Computed values

1. tetragonal LiBSe2 [I-42d]: DSH median of the optical transition energies 7.282 eV
2. ZrGeO4 [I41/a]: DD-RSH-CAM optical absorption threshold at 10 per micron 7.338 eV, reflectivity at 589 nm 10.38 %, index of refraction at 589 nm 1.951, optical extinction coefficient at a wavelength of 589 nm 0.000, index of refraction at 193 nm 2.269, optical extinction coefficient at a wavelength of 193 nm 0.000
3. hexagonal ScHBr2 [P6_3/mmc]: HSE06+D3(BJ) calculated Eg 3.54 eV
4. monoclinic HfTiCSi [Pm]: DFT-PBEsol mean density of states in a window of roughly ±0.4 eV centred on EF 0.414 states/eV per atom
5. monoclinic intermetallic Mg4Ag6InHg [P2_1/m], m/n superlattice, m = 2, n = 2: DFT (r2SCAN) mean atomic volume 18.4 Å^3/atom
6. Na2SrS2 [P-3m1]: hybrid DFT (HSE06) me* 0.29 mₑ
7. TaMo3 [Immm]: PET-OMAD-S (machine-learned potential) mean atomic volume 15.8 Å^3/atom
8. MnFeNi4GaSi [P4/mmm], 3 + 3 superlattice: MACE-MPA-0 (machine-learned potential) E_f -0.31 eV/atom
9. tetragonal intermetallic Ti2Ni3 [I4/mmm]: DFT-PBEsol density ρ 7.245 g/cc, average distance from each atom to its closest neighbor 2.497 Å, unit-cell edge length a 3.066 Å, cell length c 13.25 Å, avg. distance from Ni to its 14 NNs 2.702 Å
10. tetragonal intermetallic CrRu2ZnGa [P4/mmm], m/n superlattice, m = 1, n = 1: DFT (r2SCAN) magnetic moment 0.28 μ_B/atom
11. trigonal hafnium oxide Hf2O [P-3m1]: BEEF-vdW mean density of states in a window of roughly ±0.4 eV centred on EF 0.256 states/eV per atom
12. monoclinic chromium tungsten boride CrWB8 [P2/m], m/n superlattice, m = 1, n = 1: hybrid DFT (HSE06) (remark: doubtful: it includes the strain energy of another functional's geometry) E_f -0.10 eV/atom
13. Pd2Si [Fm-3m]: DFT (LDA) mean density of states in a window of roughly ±0.4 eV centred on EF 0.486 states/eV per atom
14. tetragonal Ti2TaMoGeSi [P4mm], m/n superlattice, m = 1, n = 1: DFT (r2SCAN) mean density of states in a window of roughly ±0.4 eV centred on EF 0.620 states/eV per atom
15. tetragonal Y3PSb2 [I4/mmm]: PET-OMAD-S (machine-learned potential) E_f -1.31 eV/atom
16. trigonal hafnium tin telluride HfSnTe4 [P3m1], m/n superlattice, m = 1, n = 1: optB86b-vdW (remark: doubtful: it includes the strain energy of another functional's geometry) E_f -0.44 eV/atom